Simulation summary

SCAN gives MnO2 in Pnnm, orthorhombic (biaxially strained by +1.5% in the (001) plane) a magnetic moment of 0.0 μB/atom.
HSEsol predicts that MoCs4S4 in P-43m, cubic has a magnetic moment of 0.2 μB/atom.
AM05+SOC gives orthorhombic CoMnSi a magnetic moment of 1.1 μB/atom.
DFT-PBEsol predicts that Mn2BaPSb in I4mm, tetragonal (alternating spin-up and spin-down (100) planes) has a magnetic moment of 0.0 μB/atom.
DFT-PBEsol gives Pt6IrMn in I4/mmm, tetragonal (biaxially strained by -1.2% in the (001) plane) a magnetic moment of 0.0 μB/atom.
r2SCAN+rVV10 gives Mg2PbCuO4 in Pmm2, orthorhombic (in the unit cell of CdPbMg2O4) a magnetic moment of 0.1 μB/atom.
HISS predicts that MnIr in P4/mmm, tetragonal (biaxially strained by +1.5% in the (001) plane) has a magnetic moment of 0.2 μB/atom.
HSE12 predicts that Fe2Si in P-3m1 (-1.6% uniaxial strain along [0001]) has a magnetic moment of 1.5 μB/atom.
DFT-PBEsol gives CrLa2MgO6 in R-3, rhombohedral a magnetic moment of 0.2 μB/atom.
optPBE-vdW gives infinite-layer NiLaO2 (under uniaxial strain of +1.6% in the [001] direction) a magnetic moment of 0.0 μB/atom.
OFR2 predicts that SnB2VO6 in R-3 (-0.8% uniaxial strain along [0001]) has a magnetic moment of 0.1 μB/atom.
DFT-r2SCAN predicts that Ni5AgCo2 in P2, monoclinic (biaxially strained by +0.75% in the (001) plane) has a magnetic moment of 0.9 μB/atom.